First-principles data

compound & space group & method & V/N [Å3/atom] \\
\hline
Pd3Ni3Ti2 & P3m1, No. 156 & r2SCAN meta-GGA & 13 \\
PdK2As2 & Cmcm, No. 63 & r2SCAN+rVV10 & 26 \\
Al3CrMoSi & P2/c, No. 13 & r2SCAN meta-GGA & 14 \\
Ta2ZrScC4 & P2/m, No. 10 & r2SCAN meta-GGA & 12 \\